DFT results

r2SCAN meta-GGA predicts that a randomly mixed alloy of ScMg1−xAlx (x = 0.5) (Pm-3m, No. 221) has a mean Sc–Mg NN distance of 3.04 Å and a mean Sc–Al NN distance of 2.98 Å.